Simulation summary

Compound  Symmetry  Case  Method  Remark  Result
TiBaAs2O8  C2/m  -  DFT (LDA)  -  strong-absorption edge at α = 10 × 10⁴ cm⁻¹ 3.494 eV; reflectance (589 nm) 13.76 %; 589 nm refractive index 2.179; k (589 nm) 0.000; 193 nm refractive index 2.038; k (193 nm) 0.852
CuP2MoSe6  C2/m  -  optPBE-vdW  doubtful: it includes the strain energy of another functional's geometry  relative energy E_rel (reference: C2 ordering) 9.494 meV/atom
Ta8V  I4/mmm  -  PET-OMAD-S (machine-learned potential)  -  V/N 17.2 Å^3/atom
Bi2CdGa  Fm-3m  -  AM05  -  ΔHf 0.11 eV/atom
Au2NiPd3  P4/mmm  -  EAM (force field)  -  K0 170 GPa
Ni9GeSb2  P4/mmm  -3% uniaxial strain along [001]  PET-OMat-S (machine-learned potential)  -  V/N 12.3 Å^3/atom
Pb2ZrSnO6  P4/mmm  -  DFT-r2SCAN  -  median energy of optical excitations 6.467 eV
Cs3RhH6  Fm-3m  -  DFT-r2SCAN  -  electron effective mass m* 0.50 m_e